Ca5PdAg4 (space group P4/mmm)
functional: PBEsol
volume: 23.5 Å³ per atom

CrPt4CoP (space group P4/mmm)
functional: HSE06
net moment: 0.82 μB per atom

Fe3GeO4 (space group I-42m, no. 121), at 1.5 GPa
functional: r2SCAN
remark: not the ground state
density of states within about 0.2 eV of the Fermi level: 0.355 states/eV per atom
spin polarisation near the Fermi level: -100 %
largest spin moment on one atom: 3.601 μB

Ca3HfZrO7 (space group I4mm, no. 107)
functional: MACE-MPA-0 (machine-learned potential)
remark: without LO-TO splitting
top optical phonon: 787 cm⁻¹

ruthenium tetroxide (space group C2/c, no. 15), +2% biaxial strain in the (001) plane, other dimensions held
functional: r²SCAN+rVV10
energy relative to the unstrained cell: 0.591 meV/atom
mean in-plane stress, positive in tension: 0.773 GPa

Si2H2Cl4 (space group P2_1/c, no. 14)
functional: r²SCAN+rVV10
calculated band gap: 4.96 eV

ordered PtS0.2Se1.6Te0.2 (space group P3m1, no. 156), -1% biaxial strain in the (0001) plane
functional: MN12-SX
remark: doubtful
calculated band gap: 0.35 eV

RuNi2AlC (space group P4/mmm)
functional: PBEsol+SOC
density of states within about 0.2 eV of the Fermi level: 0.498 states/eV per atom

AsI2 (space group P-1)
functional: PET-OMAD-S+D3(BJ) (machine-learned potential)
bulk modulus: 19 GPa

FePt3Ni4 (space group Immm, no. 71)
functional: EAM (force field)
lowest optical phonon at the zone centre (negative if imaginary): 87.66 cm⁻¹

MgCo4Ga3 (space group R-3m, no. 166)
functional: r2SCAN
density of states within about 0.2 eV of the Fermi level: 0.292 states/eV per atom

CsRbReO4 (space group I-4)
functional: PBEsol
mean electron mass: 1.94 electron masses

CaBi2TiO6 (space group R3), at 8 GPa
functional: TPSSh
calculated band gap: 3.73 eV

Cd2HfTiO6 (space group R3), +3% uniaxial strain along [0001], other dimensions held
functional: PBEsol
remark: doubtful
hole mass (harmonic mean over directions): 1.721 m_e

Ba3Te2O9 (space group R-3m, no. 166)
functional: r2SCAN
elastic constant C33: 157.1 GPa
elastic constant C44: 49.47 GPa
Poisson's ratio (Hill average): 0.258
longitudinal speed of sound in a polycrystal: 5.201 km/s
transverse speed of sound in a polycrystal: 2.971 km/s
elastic Debye temperature: 403.3 K

K2CuAuCl6 (space group I4/mmm, no. 139), +0.5% biaxial strain in the (001) plane
functional: HSE06
remark: doubtful: the step to a band edge, which was taken from another method's bands, may not hold here
calculated band gap: 1.07 eV